Calculated properties

compound	symmetry	method	remark	result
CsPdBr₃	C2/m, monoclinic	optB88-vdW	-	hole mass (harmonic mean over directions) 2.027 m_e
Mg₂AgInS₄	Cm, monoclinic	DFT-PBEsol	doubtful	hole mass (harmonic mean over directions) 0.816 m_e
Li₂LaYSe₄	P2/m, monoclinic	LDA (VWN)	-	hole mass (harmonic mean over directions) 0.802 m_e
BiGeSbSe₄	R3m, rhombohedral	r2SCAN+rVV10	-	hole mass (harmonic mean over directions) 0.323 m_e
cristobalite-like GeSe₂	I4̄2d, tetragonal	WC	-	hole mass (harmonic mean over directions) 0.368 m_e
Ca2PbI6	C2/m	revTPSS	-	hole mass (harmonic mean over directions) 1.046 m_e
Ag3Co3SeS5	Cm	DFT-r2SCAN	-	hole mass (harmonic mean over directions) 1.160 m_e; highest zone-centre vibration of the computed cell 409.8 cm⁻¹
Na2HgBr4	Cmmm	BEEF-vdW	doubtful	hole mass (harmonic mean over directions) 1.919 m_e
CaScLiS₃	C2/m, monoclinic	DFT-r2SCAN	-	hole mass (harmonic mean over directions) 0.635 m_e
AgHfPO₅	C2/c, monoclinic	DFT (LDA)	doubtful	hole mass (harmonic mean over directions) 3.512 m_e
CdZn₂In₂O₆	R3m, rhombohedral	DFT-PBEsol	-	hole mass (harmonic mean over directions) 1.033 m_e; shear modulus (Hill average) 36.42 GPa; Young's modulus (Hill average) 100.4 GPa; elastic constant C11 200.5 GPa; elastic constant C12 133.9 GPa
RhClIBr	C2	SCAN+rVV10	doubtful	hole mass (harmonic mean over directions) 2.701 m_e
In₂BP₃	I4̄m2, tetragonal	DFT-PBEsol	doubtful: the gap is so narrow that the bands may be inverted	hole mass (harmonic mean over directions) 0.146 m_e
Al₂WO₆	P3̄1m, trigonal	MGGAC	-	hole mass (harmonic mean over directions) 0.828 m_e
Cs₂AuH	R3̄m, rhombohedral	MS1	doubtful	hole mass (harmonic mean over directions) 0.840 m_e
Ge₄S₇O	P1, triclinic	DFT-HSE06	-	hole mass (harmonic mean over directions) 0.817 m_e; shear modulus (Hill average) 17.23 GPa; Young's modulus (Hill average) 40.49 GPa; highest zone-centre vibration of the computed cell 813.6 cm⁻¹; energy of mixing from GeO2 and GeS2 in the P41212 structure 28.15 meV/atom; Poisson's ratio (Hill average) 0.175